Simulation summary

CuAsTe(100) slab (Pnma) by RPBE => adsorption energy of O by RPBE 1.48 eV, adsorption energy of OOH by RPBE 4.29 eV, adsorption energy of O less that of OOH by RPBE -2.81 eV
Ni6Ag3Cd2In13 intermetallic (P-3m1) by DFT (r2SCAN) => calculated band gap 0.00 eV
Hf4NbC4N (C2/m) by DFT (r2SCAN) => bulk modulus 266 GPa
ZrCoNi4 intermetallic (F-43m) by DFT (r2SCAN) => bulk modulus 194 GPa